amorphous InGaZnO4 (cooled at 3 K/ps), In atom (neighbours O at 2.05, 2.11, 2.13, 2.17, 2.42 and 2.43 Å; nearest metal Ga at 3.10 Å; 5.82 Å from the defect) at an O vacancy holding one H (charge 0; as H on metal; the missing O was bonded to 2 In, 1 Ga and 1 Zn; nearest metals Zn at 1.9 Å, Ga at 1.9 Å, In at 2.0 Å, In at 2.4 Å and Zn at 3.2 Å) / LAK on r2SCAN geometries (remark: a learned potential made the glass; it may ionize in a larger cell; this form is never the stable one in HSE06) / integrated s spin density within the atom's PAW sphere: 0.002 electrons / p-orbital spin population in the atom's PAW sphere: 0.002 electrons / d-projected spin population within the atomic PAW sphere: 0.001 electrons
gallium zinc oxide (amorphous, 1 Ga per 5 Zn), O atom (neighbours Ga at 1.81 Å (which has 4 O), Zn at 1.93 Å (3 O), Zn at 2.00 Å (5 O); 2.7 Å from the defect) at interstitial H (charge 0; as H on metal; nearest metals Zn at 1.6 Å, Zn at 1.7 Å, Zn at 2.6 Å, Zn at 2.7 Å and Ga at 3.3 Å) / DFT (r2SCAN) (remark: a learned potential made the glass; the structure isn't a minimum in HSE06; this form is never the stable one in HSE06) / integrated s spin density within the atom's PAW sphere: 0.002 electrons / p-orbital spin population in the atom's PAW sphere: 0.084 electrons
a-InGaZnO (In:Ga:Zn = 1:2:1), O atom (neighbours Ga at 1.86 Å (which has 3 O), Zn at 1.93 Å (4 O), In at 2.06 Å (5 O); 3.09 Å from the defect) at an O vacancy (charge +1; the missing O was bonded to 2 Ga and 1 Zn; nearest metals Zn at 1.8 Å, Ga at 1.9 Å, Ga at 2.3 Å, Ga at 2.9 Å and Ga at 3.6 Å) / DFT (r2SCAN) (remark: a learned potential made the glass; this form is never the stable one in HSE06) / integrated s spin density within the atom's PAW sphere: 0.006 electrons / p-orbital spin population in the atom's PAW sphere: 0.051 electrons
amorphous In-Ga-Zn oxide (In:Ga:Zn = 1:3:2), In atom (neighbours O at 2.13, 2.17, 2.28, 2.29 and 2.30 Å; nearest metal Ga at 3.08 Å; 1.85 Å from the defect) with the most spin in its sphere at an O vacancy (charge +1; the missing O was bonded to 2 In and 2 Zn; nearest metals In at 1.9 Å, In at 2.3 Å, Zn at 2.3 Å, Zn at 2.4 Å and Zn at 3.4 Å) / HSE06 on r2SCAN geometries (remark: a learned potential made the glass; this form is never the stable one in HSE06) / integrated s spin density within the atom's PAW sphere: 0.139 electrons / p-orbital spin population in the atom's PAW sphere: 0.059 electrons / d-projected spin population within the atomic PAW sphere: 0.004 electrons